{"compound": "CHF3", "space_group": "R3m", "method": "optB86b-vdW", "magnetic moment [μB/atom]": 0.0}
{"compound": "K8Pb2O7(O2)", "space_group": "P1", "system": "(101) surface plane", "method": "r2SCAN", "remark": "may be polar", "surface energy per unit area [J/m2]": 0.5}
{"compound": "MoSbO5", "space_group": "Pc", "method": "r2SCAN+rVV10", "calculated direct band gap [eV]": 1.59}
{"compound": "Ni2PdSnO5", "space_group": "Cm", "method": "r2SCAN+U+rVV10", "formation energy [eV atom⁻¹]": -1.1}
{"compound": "AgAlTi2O6", "space_group": "Pbam", "method": "r2SCAN", "formation energy [eV atom⁻¹]": -2.8}
{"compound": "chalcopyrite BeSnP2", "method": "r2SCAN", "density [g/cc]": 3.96, "energy relative to competing phases [meV/atom]": 5, "energy of cohesion [eV atom⁻¹]": 3.75}
{"compound": "Ti6Ni5Ga(-121) slab", "space_group": "P-1", "method": "r2SCAN", "surface energy per unit area [J/m2]": 1.9}
{"compound": "Hg2OS", "space_group": "P2", "method": "r2SCAN+rVV10", "magnetic moment [μB/atom]": 0.0}
{"compound": "In2S3", "space_group": "P-3m1", "system": "NM calculation", "method": "r2SCAN+rVV10", "formation energy [eV atom⁻¹]": -0.7, "experimental value": "In2S3 (I41/amd): formation enthalpy = -355.6 kJ/mol (298 K)"}
{"compound": "Cu2NiO3", "space_group": "Pmmn", "method": "r2SCAN+U", "density [g/cc]": 6.61, "energy relative to competing phases [meV/atom]": 32}
{"compound": "Ba4Mo2ReO12", "space_group": "R-3m", "method": "r2SCAN", "formation energy [eV atom⁻¹]": -2.7}
{"compound": "Al2Ge2O7", "space_group": "C2/c", "method": "r2SCAN", "rigidity modulus [GPa]": 67, "modulus of elasticity [GPa]": 171}
{"compound": "CuMn3O4", "space_group": "C2/m", "method": "LDA+U, by the generalised Bloch theorem", "pitch length of the magnetic spiral calculated with the generalized Bloch theorem [angstrom]": 8}
{"compound": "BaTiO", "space_group": "Cmcm", "method": "r2SCAN", "formation energy [eV atom⁻¹]": -1.9}
{"compound": "LaFeSiH", "space_group": "P4/nmm", "method": "PBEsol", "rigidity modulus [GPa]": 57, "modulus of elasticity [GPa]": 142}
{"compound": "RbIn3Al4Se8", "space_group": "P1", "method": "r2SCAN+rVV10", "rigidity modulus [GPa]": 14, "modulus of elasticity [GPa]": 35}
{"compound": "Cu8ZnBe3O16", "space_group": "P-4m2", "method": "r2SCAN", "density [g/cc]": 5.62, "energy relative to competing phases [meV/atom]": 92, "energy of cohesion [eV atom⁻¹]": 4.31}
{"compound": "CuPtSe2", "space_group": "P2/m", "method": "r2SCAN+rVV10", "formation energy [eV atom⁻¹]": -0.3}
{"compound": "ZnAl2SiN4", "space_group": "Imma", "method": "r2SCAN", "magnetic moment [μB/atom]": 0.0}
{"compound": "La2GeS", "space_group": "P4/mmm", "method": "r2SCAN+rVV10", "bulk modulus [GPa]": 70}
{"compound": "Ge2RuO6", "space_group": "P-31m", "method": "r2SCAN", "formation energy [eV atom⁻¹]": -1.5}
{"compound": "Li2CoP4O12", "space_group": "P-1", "method": "HSE06", "formation energy [eV atom⁻¹]": -2.3}
{"compound": "Al2TaO5", "space_group": "P1", "method": "r2SCAN", "formation energy [eV atom⁻¹]": -3.1}
{"compound": "Mn2SiC", "space_group": "P63/mmc", "system": "double counting: fixed, bands: pbesol, kelvin: 600", "method": "PBEsol+DMFT at 600 K with a fixed double counting, paramagnetic", "Eg (DMFT, paramagnetic) [eV]": 0.0, "m*/m_DFT from DMFT": 3.32, "electronic specific heat coefficient γ per formula unit from dynamical mean-field theory [mJ/(mol K²)]": 70.4, "max. long-lived local moment mz (DMFT, PM phase) [μB]": 1.33, "largest unscreened (instantaneous) local moment along one axis within DMFT [μB]": 2.27}